Calculated properties

r²SCAN gives Ti(SeO3)2 in P21/c a density of 3.47 g/cm³, an energy above competing phases of -54 meV/atom and a cohesive energy of 4.59 eV/atom. r²SCAN+U gives Fe2O5P in #62 a shear modulus of 52 GPa and a Young's modulus of 138 GPa. r²SCAN gives α-I3LaO9 a shear modulus of 23 GPa and a Young's modulus of 58 GPa. HSE gives ThHf2N4 in Pnma (temperature: 300) a share of the heat-carrying phonons' scattering that is by four-phonon collisions at 300 K by the Boltzmann equation in HSE06 of 7.6 % and a free path beyond which half of the heat is carried at 300 K by the Boltzmann equation in HSE06 of 16.2 nm. r²SCAN predicts that the Co8Ge (100) surface in #139 has a surface energy of 2.24 J/m2. r²SCAN+rVV10 predicts that AsPdSe in #198 has a magnetic moment of 0.00 μB/atom. BSE on r²SCAN predicts that K2Mo2O7 in #2 has a linear dichroism of the O K edge of 4.26 Mb and a depth of the O K edge's first peak under the conduction band by the Bethe-Salpeter equation of 2.7 eV. r²SCAN predicts that the (101) surface of BaCu2Te2 in Pnma has a surface energy of 0.45 J/m2. HSE predicts that BaO7Sr2Ti2 in #139 has a calculated least direct gap of 3.55 eV. r²SCAN+rVV10 gives DySbTe3 in #160 a lowest optical vibration of 42 cm⁻¹ and a highest vibration at Γ, with the longitudinal shift of 176 cm⁻¹. r²SCAN+rVV10 gives AsCd2P3Sn2 in #5 a lattice thermal conductivity along a at 300 K by the Boltzmann equation in r2SCAN of 12.41 W/(m K), a lattice thermal conductivity along b at 300 K by the Boltzmann equation in r2SCAN of 11.12 W/(m K), a lattice thermal conductivity along c at 300 K by the Boltzmann equation in r2SCAN of 12.29 W/(m K), a free path beyond which half of the heat is carried at 300 K by the Boltzmann equation in r2SCAN of 328.6 nm, a mean lattice thermal conductivity with one isotope of each element at 300 K by the Boltzmann equation in r2SCAN of 12.31 W/(m K) and a share of the heat-carrying phonons' scattering that is by four-phonon collisions in r2SCAN with dispersion forces at 300 K of 17.3 %. r²SCAN+U predicts that Mg2MnWO6 in R3 has a density of 5.86 g/cm³ and an energy above competing phases of 17 meV/atom. r²SCAN+rVV10, with independent particles gives InSb2Te4 in R-3m a film's extinction coefficient k at 248 nm of 1.89 and a film's refractive index n at 248 nm of 0.86. r²SCAN gives In4O9Sc2 in #165 a lattice thermal conductivity along a at 300 K by the Boltzmann equation in r2SCAN of 10.42 W/(m K), a lattice thermal conductivity along b at 300 K by the Boltzmann equation in r2SCAN of 10.42 W/(m K), a lattice thermal conductivity along c at 300 K by the Boltzmann equation in r2SCAN of 10.38 W/(m K), a free path beyond which half of the heat is carried at 300 K by the Boltzmann equation in r2SCAN of 116.5 nm, a mean lattice thermal conductivity with one isotope of each element at 300 K by the Boltzmann equation in r2SCAN of 10.46 W/(m K) and a share of the heat-carrying phonons' scattering that is by four-phonon collisions at 300 K by the Boltzmann equation in r2SCAN of 4.4 %. r²SCAN gives C4NbZr3 in #65 a formation energy of -0.93 eV/atom. r²SCAN predicts that Al2CuLi5 in #160 has a formation energy of -0.11 eV/atom.